Compound  Symmetry  Method  Electronic DOS in a window of about ±0.2 eV centered on the Fermi energy [states/eV per atom]
AgCuZnPbTe4  I-4  HSE06  0.137
NbZrTa2N4  Pmm2  HSE06  0.275